Computed values

formula	symmetry	system	functional	remark	result
LaPd$_7$	Fm-3m, No. 225	neutral La self-interstitial, Pd-rich case, periodic cell with 32 atoms	BEEF-vdW	doubtful: it includes the strain energy of another functional's geometry	formation energy 7.2 eV
La$_5$ZnPb$_3$	P6$_3$/mcm, No. 193	-	SevenNet-0 (machine-learned potential)	-	shear modulus (Hill average) 9.14 GPa; Young's modulus (Hill average) 25.58 GPa; elastic constant C11 61.57 GPa; elastic constant C12 44.00 GPa; elastic constant C13 33.87 GPa; elastic constant C33 47.02 GPa
(100) RbHS surface	Cmcm, No. 63	thickness t = 9.8 Å	BLYP	doubtful: it includes the strain energy of another functional's geometry	surface energy 0.1 J/m²
Nb$_6$Zn$_7$	R-3m, No. 166	W-on-Nb substitution (15-fold site), 1-in-24 replacement	r²SCAN	-	substitution energy 0.7 eV
Ca$_4$Cu$_3$AgCo$_2$O$_4$S$_4$	C222, No. 21	-	BEEF-vdW	doubtful: it includes the strain energy of another functional's geometry	energy of mixing from Ca2Cu2CoO2S2 and Ca2Ag2CoO2S2 in the I4/mmm structure 16.92 meV/atom
TaSi2	P3112	Ga substituting for Ta, 1 in 9	PET-MAD-S 1.6 (machine-learned potential)	-	substitution energy 4.0 eV
Sb$_4$STe$_5$	-	P-on-Te substitution (site 3 of 3) in a sheet, 1-in-10 replacement	r²SCAN	doubtful: the moment doesn't fit the electron count, so bands are partly filled on this k-mesh	net spin moment of the cell 0.550 μB; largest spin moment on one atom 0.126 μB
Sc$_3$AlN$_4$	P2/m, No. 10	neutral vacancy on the N sublattice (site 4 of 6), simulation box of 32 atoms	HSE	-	calculated gap between filled and empty levels 0.000 eV
CoPt$_4$	-	thin film exposing the (10-11) face, approximately 7 Å thick, {733} in cubic notation	mBEEF	-	work function 5.7 eV
Mg$_2$Ir$_5$GaB$_2$	P4/mbm, No. 127	-	mBEEF	-	density of states within about 0.4 eV of the Fermi level 0.289 states/eV per atom
Ta2MnRu	P4/mmm	(110) surface, 4.3 Å film	LDA (VWN)	-	magnetic moment 0.0 μB per atom
MgInBi	Pnma, No. 62	-	PET-OMat-S (machine-learned potential)	-	formation energy -0.1 eV per atom